First-principles data

Ba2LaAuO6 (Fm-3m) | DFT-r2SCAN | field gradient Vzz (Ba): 0.00 ×10²¹ V/m² | field gradient Vzz (La): 0.00 ×10²¹ V/m² | field gradient Vzz (Au): 0.00 ×10²¹ V/m² | field gradient Vzz (O): 13.7 ×10²¹ V/m² | field gradient's asymmetry (O): 0.00 | quadrupole coupling size (O): 8.50 MHz
LiCuPtO4 (Imma) | DFT-HSE06 | computed band gap: 1.92 eV
WCrNi14 (P4/mmm) | DFT-r2SCAN | resistivity times mean free path along worst axis: 18.2 ×10⁻¹⁶ Ω m² | spin polarisation of current: 2 %
Sr2CaCu6(BO3)6 (C2) | r2SCAN+U | energy of formation: -2.18 eV/atom
SrMg11Pd (C2/m) | DFT-r2SCAN | elastic constant (C44): 36.5 GPa | elastic constant (C55): 19.7 GPa | elastic constant (C66): 11.2 GPa | elastic constant (C15): 3.8 GPa | elastic constant (C25): -6.3 GPa | elastic constant (C35): -0.9 GPa
SrCd3Br8 (R-3m) | DFT-HSE06 | computed least direct gap: 3.98 eV | computed band gap with spin-orbit coupling: 3.82 eV | computed least direct gap with spin-orbit coupling: 3.82 eV
Ce2MgNi2 (P4/mbm) | DFT-r2SCAN | shear modulus: 26.8 GPa | Young's modulus: 71.0 GPa | Poisson ratio: 0.33 | density: 6.88 g/cm³ | hydrostatic bulk modulus: 67.7 GPa | universal anisotropy index: 0.24
trigonal Se (P3121) | r2SCAN+rVV10 | energy above hull: 0.0 meV/atom | cohesive energy: 2.70 eV/atom | density: 4.88 g/cm³; vs measured: cohesive energy = 237 kJ/mol (0 K), density = 4.79 g/cm³ (metallic, 298 K)
BaTlInAs2 (C2/m) | r2SCAN with spin–orbit coupling | valence spin splitting: 0.00 meV | valence spin splitting coefficient α: 0.00 eV Å | conduction spin splitting: 0.00 meV | conduction spin splitting coefficient α: 0.00 eV Å
Ca2Pd4BiSb3 (P-4m2) | DFT-r2SCAN | states at the Fermi level: 0.37 per eV per atom
Zr5Ga6 (Cmmm) | DFT-r2SCAN | plasma frequency: 3.35 eV | rms Fermi velocity: 3.94 ×10⁵ m/s | resistivity times mean free path: 18.6 ×10⁻¹⁶ Ω m² | lowest plasma frequency: 2.56 eV | highest plasma frequency: 4.36 eV | resistivity times mean free path along best axis: 10.9 ×10⁻¹⁶ Ω m²
VCoAl2 (P4/mmm) | DFT-r2SCAN | unscreened plasma energy of free electrons: 3.66 eV | lowest plasmon: 18.95 eV | plasmonic quality −ε1/ε2 at 633 nm: 0.14 | sunlight absorbed by an opaque piece: 44 % | daylight through a 10 nm film: 30 % | mean interband ε2 from 800 to 2500 nm: 36
BaSr3Ni (I4mm) | r2SCAN+rVV10 | mean Bader basin volume (Ba): 45.1 Å³ | mean Bader basin volume (Sr): 42.0 Å³ | mean Bader basin volume (Ni): 53.9 Å³
La2CuAu3Ge4 (P-4m2) | DFT-r2SCAN | states at the Fermi level per eV per atom of its element (La 5d): 0.50 | states at the Fermi level per eV per atom of its element (La 4f): 0.090 | states at the Fermi level per eV per atom of its element (Cu 3d): 0.12 | states at the Fermi level per eV per atom of its element (Au 5d): 0.11 | states at the Fermi level per eV per atom of its element (Ge 4s): 0.035 | states at the Fermi level per eV per atom of its element (Ge 4p): 0.31
Cu3NiCl8 (C2/m) | r2SCAN+U+rVV10 shifted to the HSE06 gap | computed onset above band gap: 0.36 eV | onset of direct absorption at 10 per μm: 3.10 eV | direct absorption at 589 nm: 0.00 per μm | efficiency of an ideal solar cell 0.5 μm thick by direct absorption: 9.7 %
K2Cd(SeO4)2·2H2O (P-1) | DFT-r2SCAN | electrons per atom (filled shells, Se 4p): 1.4 | band centre from the valence band top (filled shells, Se 4p): -4.94 eV | electrons per atom (filled shells, O 2p): 5.0 | band centre from the valence band top (filled shells, O 2p): -2.25 eV